Calculated properties

1. BaPtCdGa2 (I-4m2, no. 119), -1.5% axial strain in the [110] direction: MACE-MPA-0 (machine-learned potential) energy relative to the unstrained cell 0.765 meV/atom, uniaxial stress, positive in tension -0.707 GPa
2. vanadium monotelluride (VTe) (Cmcm, no. 63), ε_biax = +2% in the (001) plane: MACE-MPA-0+D3(BJ) (machine-learned potential) energy relative to the unstrained cell 5.883 meV/atom, mean in-plane stress, positive in tension 2.363 GPa
3. RhCo3Al4 (P4/mmm), +2.25% uniaxial strain along [001]: PBEsol energy relative to the unstrained cell 4.097 meV/atom, uniaxial stress, positive in tension 4.494 GPa
4. ordered Cd0.5Zn0.5O (P3m1, no. 156), +1% axial strain in the [1-100] direction: PBEsol+D3 energy relative to the unstrained cell 0.310 meV/atom, uniaxial stress, positive in tension 0.709 GPa
5. MgY2Ni9 (R3m, no. 160), ε_biax = +1.5% in the (10-10) plane: r2SCAN (remark: doubtful) energy relative to the unstrained cell 4.510 meV/atom, mean in-plane stress, positive in tension 3.460 GPa
6. Sc6In2CN (P4/mmm, no. 123), applied [110]–[001] shear of +1.5%: MACE-MPA-0 (machine-learned potential) energy relative to the unstrained cell 1.192 meV/atom, shear stress 1.387 GPa
7. SnPb4Se5 (R-3m, no. 166), -2.4% axial strain in the [1-100] direction: GFN1-xTB (tight binding) energy relative to the unstrained cell 2.619 meV/atom, uniaxial stress, positive in tension -1.306 GPa
8. Sr2Au10AlGa (P-4m2, no. 115), -3% axial strain in the [001] direction: PBEsol (remark: doubtful) energy relative to the unstrained cell 9.093 meV/atom
9. V3GeN (Cmcm, no. 63), ε_biax = +1.2% in the (001) plane: CHGNet 0.3.0 (machine-learned potential) energy relative to the unstrained cell 1.157 meV/atom, mean in-plane stress, positive in tension 1.182 GPa
10. RbNdS2 (R-3m, no. 166), applied [0001]–[11-20] shear of +1.5%: CHGNet 0.3.0 (machine-learned potential) energy relative to the unstrained cell 0.248 meV/atom, shear stress 0.178 GPa
11. Sc2Ni9Ga (P4/mmm, no. 123), ε_biax = +2.4% in the (001) plane, all other strains zero: MACE-MPA-0 (machine-learned potential) energy relative to the unstrained cell 14.42 meV/atom, mean in-plane stress, positive in tension 7.381 GPa
12. Ba2In5Al3 (P-4m2), -0.75% biaxial strain in the (001) plane: PBEsol energy relative to the unstrained cell 0.835 meV/atom, mean in-plane stress, positive in tension -0.655 GPa
13. pyrochlore-type indium pyrosilicate, ε_biax = +1% in the (001) plane: GAM energy relative to the unstrained cell 2.296 meV/atom, mean in-plane stress, positive in tension 4.239 GPa
14. Hf4Zr2FeAs2 (Amm2, no. 38), -2% axial strain in the [010] direction: MACE-MPA-0 (machine-learned potential) energy relative to the unstrained cell 3.430 meV/atom, uniaxial stress, positive in tension -2.873 GPa
15. Zr4NbCN4 (R3m, no. 160), ε_biax = +1.2% in the (0001) plane: r2SCAN energy relative to the unstrained cell 5.305 meV/atom, mean in-plane stress, positive in tension 5.911 GPa
16. Fe3Pt12Al (P4/mmm), +1.5% biaxial strain in the (001) plane: EAM (force field) energy relative to the unstrained cell 4.638 meV/atom, mean in-plane stress, positive in tension 3.415 GPa